Calculated properties

r2SCAN+rVV10 run on Cr3 S2 Sc1 Se4 (space group #12) finished: largest local moment = 2.85 μ_B, magnetisation μ_0M = 0.00 T, min(E_non-FM) − E_FM = -2.4 meV per magnetic atom
GGA-PBEsol run on BaPo(BO3)2 (space group R-3) finished: theoretical density = 5.43 g cm⁻³
r²SCAN run on B1 F1 O3 Pb2 (space group #1) finished: ε(0) = 24.2
r²SCAN run on sodium tetrachloroiodate (NaICl₄) (space group #12) finished: high-frequency dielectric constant = 3.36, lowest optical phonon frequency = -56 cm^-1, ω_max(Γ) with LO–TO splitting = 310 cm^-1
r²SCAN run on F6 Mn1 Sn2 (space group #1) finished: theoretical density = 4.87 g cm⁻³, formation energy with respect to competing phases = 12 meV per atom, cohesive energy per atom = 4.22 eV/atom
r²SCAN run on H6 Li1 Ru1 Y1 (space group #216) finished: theoretical min. direct gap = 3.06 eV
r2SCAN+rVV10 run on CsTlTeS2 (space group Cmc21) finished: E_f = -0.65 eV/atom
r2SCAN+rVV10 run on HfPb (space group Fm-3m) finished: mean atomic volume = 25.2 A^3/atom